Simulation summary

r2SCAN+rVV10 run on H-covered Rh(100) at a coverage of 20.9 H atoms/nm², starting from the clean surface, removal of one surface atom as Rh(g), 1.15 nm² surface cell (remark: not checked against measurements; an upper bound; r2SCAN+rVV10's magnetism here may be an artefact) finished: E_removal (easiest site found, any ligands from the surface) = 7.56 eV
LAK with a full core hole on r2SCAN geometries run on a-InGaZnO (In:Ga:Zn = 1:1:4), O atom (neighbours Zn at 1.95 Å (which has 4 O), In at 2.12 Å (4 O), In at 2.15 Å (4 O), Zn at 2.26 Å (4 O); 2.56 Å from the defect) at an O vacancy (charge 0; the missing O was bonded to 1 In, 1 Ga and 2 Zn; nearest metals Ga at 1.6 Å, Zn at 1.7 Å, In at 2.1 Å, Zn at 2.6 Å and Ga at 3.3 Å), spectrum broadened by 1 eV, photon energies calibrated using the experimental ZnO peak (remark: such values missed their lab check; a learned potential made the glass) finished: leading-edge position of the O K-edge XAS at σ_abs = 0.25 Mb = 531.38 eV, centre of gravity of the oxygen K-edge X-ray absorption spectrum over 528–548 eV = 538.20 eV, O K-edge NEXAFS peak position (1st of 3) = 532.8 eV, energy position of oxygen K-edge XANES peak 2 of 3 = 535.5 eV, O K-edge absorption peak energy (3rd of 3 peaks) = 545.9 eV
PBE0-D3(BJ)/SMD//B3LYP-D4 run on H3O⁺-promoted hydrolysis of the Ge–O bond of the SiGe oxide model cluster Ge(OH)3-OSiH3 in water, with 2 extra explicit water molecules and 1 M etchant, via an associative route other than the lowest route identified (remark: this method missed its lab check; probably too high, as the hydronium must stay beside the bond) finished: Δ‡G at 25 °C (greatest increase from the reactants or any preceding local minimum) = 61.4 kJ mol⁻¹
PBEsol on r2SCAN+rVV10 geometries run on free-standing Hf0.5Zr0.5O2 slab (parent phase: antipolar orthorhombic Pbca, orientation: (100), cation layers: 6), Miller indices referred to a 10.0 × 5.2 × 5.1 Å cell, alternating Hf and Zr planes, 1 O replaced by NH per 27 Å² cell on each surface (remark: not checked against measurements; the bare film is only metastable) finished: reaction energy relative to the bare film per O replaced by NH, with NH3 consumed and H2O released (negative if favorable) = 1.233 eV
HSE run on Pca2₁ ZrO2 with 12.5% Pr on cation sites, compensated by vacancies on 3.12% of O sites, cell and ions relaxed to zero stress, single Zr28Pr4O62 SQS cell (remark: not checked against measurements; the polar phase is strongly distorted; 4f levels left out) finished: calculated bandgap (counting any defect levels) = 5.3 eV
HSE run on calcium fluoride (No. 225), migration of the tin interstitial, path: the lowest for long-range travel, charge +2 (remark: depends on the cell's size; not checked against measurements) finished: migration barrier = 2.61 eV
ωB97M-V/SMD//B3LYP-D4 run on TS1 for aqueous H2O2 oxidation of the Si-Sn bond in the SiGeSn cluster SiH2(OH)-SnH3, 3 further explicit waters, etchant at 1 mol/L, multistep oxidation; at this point: Si-O forms and 2 H transfers finished: Wiberg bond order (WBO) of the silicon–tin bond to the leaving group = 0.85, intrinsic atomic orbital (IAO) charge on the Si center = 0.85 e, partial charge on the leaving tin from intrinsic atomic orbital analysis = 0.36 e, Wiberg index of the developing Si···O bond = 0.44
DLPNO-CCSD(T)/CBS//B3LYP-D4 plus ωB97M-V/SMD solvation with no outer waters and a literature proton hydration energy run on [Sc(NO3)(H2O)5]²⁺(aq) ⇌ [Sc(NO3)(OH)(H2O)4]⁺(aq) + H⁺(aq), ligand, in any protonation state: nitrate (remark: the same calculation in ωB97M-V/SMD missed its lab check; the method's mean absolute error on like measurements is 4.4 log units) finished: ionisation constant pKa at 25 °C = 2.2
optB88-vdW//rev-vdW-DF2 run on reaction TiCpCl3* + H* → TiCl3* + CpH* on Si/Ti-terminated C54-TiSi2(131) (axes a < b < c) (remark: this method puts whole depositions too far uphill) finished: ΔE_rxn (species adsorbed separately) = -0.72 eV
HSE run on β-gallium oxide, hafnium atom occupying a gallium lattice site paired with a magnesium atom occupying a gallium lattice site (Hf_Ga–Mg_Ga), charge +1, spin 1/2, on the Ga site with 6 O at a mean 2.00 Å and the Ga site with 6 O at a mean 2.00 Å, about C1 symmetry, nucleus: O with 3 Ga at 1.85 to 1.93 Å, 2.75 Å from the atom with the most spin finished: isotropic ¹⁷O HFCC = -5.51 MHz, axial component of the ¹⁷O hyperfine tensor, (A∥ − A_iso)/2 = -6.28 MHz, ¹⁷O quadrupolar coupling constant CQ = 6.64 MHz, quadrupolar asymmetry parameter ηQ = 0.12, spin density integrated over the atom's Voronoi cell = 0.033 electrons, s contribution to the site's PAW-sphere spin magnetisation = 0.001 electrons
r2SCAN with semicore states run on amorphous In-Zn oxide (In:Zn = 1:1), O atom (bonded to 2 In and 2 Zn at 1.97 to 2.27 Å), defect-free, quenched sample 6 (remark: such values missed their lab check; a learned potential made the glass) finished: ¹⁷O quadrupole coupling constant (C_Q) = 3.89 MHz
rev-vdW-DF2 run on unmodified NiAl (110) surface, ordered monolayer of the alkyne C8H6 (R-C≡CH → RCC* + ½ H2, R = phenyl), 4.33 molecules/nm², 2 per cell (remark: not checked against measurements) finished: average reaction energy per adsorbate (uncoated surface and gas as reference, negative = favourable) = -1.48 eV, energy change per unit area on reaction of the gas with the uncoated surface (negative if energy is released) = -6.4 eV/nm², work function of the unfunctionalized surface = 4.89 eV
HSE06 on r2SCAN+rVV10 geometries run on zinc blende ZnS with Mg on 4.17% of the cation sites, stress-free, one quasi-random Zn46Mg2S48 cell (remark: not checked against measurements) finished: energy relative to the wurtzite phase = -2.5 meV per formula unit
r²SCAN run on non-crystalline In2O3, O atom (bonded to 4 In; 3.43 Å from the defect) at interstitial H (charge +1; as a hydroxyl; nearest metals In at 2.5 Å, In at 2.6 Å, In at 2.6 Å, In at 3.0 Å and In at 3.4 Å) (remark: not checked against measurements; a learned potential made the glass; without the cell's charged background, about 0.2 eV higher per unit of positive charge; with the core hole its sign may differ) finished: initial-state O 1s core-level shift (CLS) from the mean O binding energy in the defect-free film = 0.95 eV, initial-state O 1s core-level binding energy shift relative to the same atom in the defect-free structure = 0.13 eV
RPBE//rev-vdW-DF2 run on the reaction SiHOCH3* → CH3O* + SiH* on Si-terminated ZrSi2(021) (axes c < a < b) finished: activation energy from the adsorbed reactant = 0.39 eV
r2SCAN on r2SCAN+rVV10 geometries run on Si0.5Ge0.5(100) surface with OH bound to the Si atom and H to the Ge atom of each dimer, on alternating sides of the row, C atom (in C2H5Zn; bonded to 3 H and C) of the adsorbed product of the step O-H* + ZnEt2 → O-ZnEt* + C2H6, 0.82 nm⁻² coverage (remark: one random arrangement of the alloy; the product may have lower forms) finished: Q_Bader of C (ground state) = 0.07 e, Bader charge of C with the core hole (hole charge included) = -1.09 e, extra electrons in the adsorbate's Bader volumes with the core hole relative to the ground state (overestimate of charge transfer) = 0.13
r2SCAN+rVV10 run on pristine Ir(111), band of the C-H stretch of CH bonded to two C and Ir (the lower in wavenumber of 2 such; one mode per cell) at the reacting site after the step RuCp2 → Ru(C5H5)* + C5H5*, cell area 1.0 nm² (remark: the product may have lower forms) finished: average length of the stretching bonds = 1.090 angstrom, Cartesian interatomic force constant along the bond = 31.1 eV/Å²
HSE run on zinc-blende indium phosphide, germanium atom occupying a phosphorus lattice site (Ge_P), charge 0, spin 1/2, about C1 symmetry, nucleus: P with 4 In at 2.55 to 2.57 Å, 4.25 Å from the atom with the most spin (remark: sensitive to the k-mesh) finished: spin density integrated over the atom's Voronoi cell = 0.045 electrons, s contribution to the site's PAW-sphere spin magnetisation = 0.001 electrons, p-projected spin magnetization within the atom's PAW sphere = 0.026 electrons, d-projected spin magnetization within the atom's PAW sphere = 0.001 electrons
r2SCAN+rVV10 run on clean P-terminated Si(001) (2×1), neutral In atom on Si's site, 2.36 nm² supercell (remark: includes a rearrangement of the surface; its k-points omit Γ, so the gap may be too wide) finished: highest occupied level of the slab (with In in the third atomic layer (under a dimer row), relative to vacuum) = -5.66 eV, lowest unoccupied level of the slab (with In in the third atomic layer (under a dimer row), relative to vacuum) = -5.34 eV
r²SCAN run on aluminum nitride (No. 186), Fe_Al at an (a+c)-type threading mixed dislocation, b = (1/3)⟨11-23⟩, u = [0001], gliding on (1-100), lowest-energy core of those found, linear defect density 1/(10.0 Å) (remark: this method missed its lab check in Si; may not be converged with the cell's size) finished: defect–dislocation interaction energy at EF = Eg/2 above the VBM, attraction counted as positive, charge -1 at the core and 0 in bulk = 1.15 eV, dislocation binding energy of the defect with charge +1, positive if attractive = 2.19 eV, dislocation binding energy of the defect with charge 0, positive if attractive = 1.21 eV, dislocation binding energy of the defect with charge -1, positive if attractive = 1.79 eV
rev-vdW-DF2 run on reaction Ru(C2H5)Cp(CO)2* + O* → Ru(cyclo[CCHCHCHCH])(C2H5)(CO)2* + OH* on Ru(10-11) (remark: this method puts whole depositions too far uphill; a ligand is bound by another atom than usual; an adsorbate's ring lies on the surface, and has nearly left its metal) finished: ΔE_rxn (species adsorbed separately) = -0.95 eV
HSE run on silicon carbodiimide nitride (No. 41), iridium atom occupying a silicon lattice site (Ir_Si) finished: ZPL energy for electron capture by the 0 charge state = 3.24 eV, structural relaxation energy after a defect of charge 0 captures an electron = 0.91 eV, average vibrational quantum for electron capture by a centre of charge 0 = 97 meV, classical barrier height Eb for radiationless electron capture at defect charge 0 = 1.50 eV, emission maximum assuming radiative electron capture by a center of charge 0 = 2.33 eV, emission FWHM at 300 K for electron capture in charge state 0 = 0.72 eV
GGA-PBEsol run on aluminum (No. 225), kink in the [011]-oriented step on the (100) surface, derived from the unreconstructed high-index (11 -2 1) face with one kink every 8.5 Å and 10.4 Å wide terraces finished: E_kink(unrelaxed) − E_kink(relaxed) = 25 meV, number of extra broken bonds per kink relative to the straight step (3.41 Å cutoff) = 1
RPBE on r2SCAN geometries run on titanium trialuminide (No. 139), rhodium impurity atoms dissolved, element-rich limits at μi = μi(pure element) or where a vacancy formation energy reaches zero, other compounds neglected (remark: the same calculation in r2SCAN missed its lab check; this route is in doubt) finished: equilibrium activation energy Q for diffusion via Al vacancies in the Ti-rich limit, measured from its lowest-energy site = 2.61 eV, Al-rich equilibrium activation enthalpy of diffusion via V_Al, with its most stable site as the zero of energy = 4.56 eV